Computed values

When PEt3 adsorbed on α-cristobalite SiO2(101) with 4.9 single silanols per nm² (coverage 0.61 × 10¹⁴ cm⁻², molecular state) is calculated with HSE06-D3//r2SCAN+rVV10 (remark: the same calculation in r2SCAN+rVV10 missed its lab check), the binding energy to the surface (negative if bound) is -0.96 eV.
When CH3CH2CHCH2 adsorbed on Rh(211) is calculated with optB88-vdW//rev-vdW-DF2 (remark: the same calculation in rev-vdW-DF2 missed its lab check), the ΔE_ads (negative for stable adsorption) is -1.73 eV and the E_form using CH4 gas and H2 gas as references is 1.70 eV.
We ran ωB97M-V//r2SCAN+rVV10 on SiCl4 on NH2/H-terminated Si(100)-(2×1), one of each per dimer, with the NH2 groups all on one side of the dimer row (coverage 0.85 × 10¹⁴ cm⁻², molecular state) (remark: not checked against measurements) and found that its binding energy to the surface (negative if bound) is -0.54 eV.
When SiCl4/Ge(100)-(2×1)-H (one H bonded to each dimer atom) (coverage 0.78 × 10¹⁴ cm⁻², molecular state) is calculated with RPA@PBEsol//r2SCAN+rVV10 (remark: not checked against measurements), the binding energy to the surface (negative if bound) is -0.30 eV.
When MeOH adsorbed on fluorinated monoclinic HfO2(-111), with 18.3 F per nm² (coverage 0.76 × 10¹⁴ cm⁻², molecular state) is calculated with RPBE-D3//r2SCAN+rVV10 (remark: not checked against measurements; the surface is metastable, as it has a lower form; a bond of the surface opens), the binding energy to the surface (negative if bound) is -0.87 eV.
When EtSH adsorbed on bare β-Si3N4(0001) (coverage 0.67 × 10¹⁴ cm⁻², molecular state) is calculated with RPA+rSE@PBEsol//r2SCAN+rVV10 (remark: not checked against measurements; the surface is metastable, as it has a lower form; at best metastable, as a reacted form is lower in r2SCAN+rVV10), the binding energy to the surface (negative if bound) is -1.86 eV.
We ran RPBE//rev-vdW-DF2 on RuF4 adsorbed on the Ru(0001) surface (remark: the same calculation in rev-vdW-DF2 missed its lab check; some starts fell apart, so it may be short-lived) and found that its ΔE_ads (negative for stable adsorption) is -2.42 eV and its formation energy (reference species: Ru(s), HF(g), H2(g)) is 1.15 eV.
When the RuO4/wurtzite ZnO(10-10) adsorption system, fluorinated surface with 11.9 fluorine atoms/nm² (coverage 0.75 × 10¹⁴ cm⁻², molecular state) is calculated with RPBE-D3//r2SCAN+rVV10 (remark: not checked against measurements; the surface is metastable, as it has a lower form), the binding energy to the surface (negative if bound) is -0.29 eV.
We ran vdW-DF2 on CH4 adsorbate on the clean (111) surface of iridium (coverage 0.98 × 10¹⁴ cm⁻², molecular state) (remark: the same calculation in r2SCAN+rVV10 missed its lab check) and found that its binding energy to the surface (negative if bound) is -0.14 eV.
When incoming Br atom adsorbed on Mo(110) with 10.7 O per nm² already on the surface (periodic surface cell of 1.12 square nanometres) is calculated with r2SCAN+rVV10//rev-vdW-DF2 (remark: the same calculation in rev-vdW-DF2 missed its lab check on clean surfaces; the layer has a lower arrangement that the search missed), the ΔE_ads (negative for stable adsorption) is -3.76 eV and the ΔE_ads relative to the clean surface (positive = weaker adsorption) is 0.48 eV.
When AlH2(acac) adsorbed on Al-terminated RuAl(100) (acac: acetylacetonate) is calculated with rev-vdW-DF2 (remark: this method missed its lab check), the ΔE_ads (negative for stable adsorption) is -2.93 eV and the formation energy taking Al(s), CH4(g), H2O(g) and H2(g) as the reference states is 1.30 eV.
We ran RPBE-D3//r2SCAN+rVV10 on MgCp2 adsorbed on bare amorphous InGaZnO4 (coverage 0.86 × 10¹⁴ cm⁻², molecular state) (remark: not checked against measurements; partly dissociated, with a bond stretched by over 18%; one small patch, and a learned potential made the glass; at best metastable, as a reacted form is lower in r2SCAN+rVV10) and found that its binding energy to the surface (negative if bound) is -2.43 eV.
We ran rev-vdW-DF2 on C2H6 on Si-terminated HfSi(210) (b < c < a setting) (remark: this method missed its lab check) and found that its ΔE_ads (negative for stable adsorption) is -0.42 eV and its E_form using CH4 gas and H2 gas as references is 0.29 eV.
We ran rev-vdW-DF2//r2SCAN+rVV10 on In(CH3)3/InP(110) (clean surface) (coverage 0.68 × 10¹⁴ cm⁻², molecular state) (remark: the same calculation in r2SCAN+rVV10 missed its lab check; partly dissociated, with a bond stretched by over 18%; at best metastable, as a reacted form is lower in r2SCAN+rVV10) and found that its binding energy to the surface (negative if bound) is -1.21 eV.
We ran HSE06-D3//r2SCAN+rVV10 on atomic N adsorbed on a free monolayer of h-BN (0.74/nm² coverage) (remark: not checked against measurements) and found that its binding energy to the surface (negative if bound) is -0.25 eV and its energy of adsorption from half an isolated N2 molecule is 4.65 eV.
When CH3C(CH2)NH2 adsorbed on the Al/Ni-terminated NiAl(110) surface is calculated with rev-vdW-DF2 (remark: this method missed its lab check), the ΔE_ads (negative for stable adsorption) is -0.91 eV and the E_form (ref. CH4(g), NH3(g), H2(g)) is 2.33 eV.